First-principles data

Compound	Space group	Method	Remark	Result	observed
calcium vanadium phosphide Ca5VP4	C2/m, no. 12	r²SCAN	-	net magnetization 0.00 μ_B/atom	-
BaZnSnSe4	Ama2	r²SCAN	-	mass density 4.91 g/cm^3; energy above the convex hull of competing phases -12 meV per atom; E_coh 3.56 eV per atom	BaZnSnSe4 (orthorhombic): density = 5.081 g/cm³ (calculated from X-ray cell)
Ca3C3Se	P-6m2	r²SCAN	-	bulk modulus B_0 63 GPa	-
manganese vanadium silicide Mn2VSi	Fm-3m, no. 225	r²SCAN	-	maximum local magnetic moment 0.87 μB; volume magnetization μ_0M 0.26 T; absolute spin polarisation at the Fermi level 100 %	-
rhenium manganese carbide Re2MnC	P-6m2, no. 187	a learned potential, on a structure that the potential relaxed and DFT didn't	-	MLIP-relaxed volume (no DFT relaxation) 11.58 Å³ per atom; formation energy from a machine-learning potential on its own relaxed structure without DFT relaxation 0.115 eV per atom; MLIP energy above competing phases (MLIP-relaxed structure, no DFT relaxation) 165 meV per atom	-
Ge2TeS6	P1, no. 1	r2SCAN+rVV10	-	mass density 3.20 g/cm^3; energy above the convex hull of competing phases 38 meV per atom; E_coh 3.46 eV per atom	-
Lu2HgSiO6	P-1, no. 2	r2SCAN+rVV10	-	mass density 8.65 g/cm^3; energy above the convex hull of competing phases -2 meV per atom; E_coh 6.21 eV per atom	-
tetragonal spinel FeCr2O4	-	r2SCAN+U+rVV10	-	maximum local magnetic moment 3.31 μB; volume magnetization μ_0M 0.32 T; energy gain of the FM state over the most stable alternative spin configuration -40 meV per magnetic atom	FeCr2O4 (spinel, Fd-3m): saturation moment per atom = 0.11 μB
iron gallium oxide Fe8Ga3O16	Cmc2_1, no. 36	r2SCAN+U	the magnetic order is undecided	maximum local magnetic moment 3.93 μB; volume magnetization μ_0M 0.00 T	-
gold molybdenum sulfide Au2MoS4	P-1, no. 2	r2SCAN+rVV10	-	theoretical smallest direct gap 1.02 eV	-
MgCuZn3 intermetallic	Cm, no. 8	r²SCAN	-	mass density 6.42 g/cm^3; energy above the convex hull of competing phases 25 meV per atom; E_coh 2.14 eV per atom; N(E_F) 0.24 per eV per atom	-
InBS3	P6_1, no. 169	r2SCAN+rVV10	-	mass density 3.86 g/cm^3; energy above the convex hull of competing phases 11 meV per atom; E_coh 4.25 eV per atom	-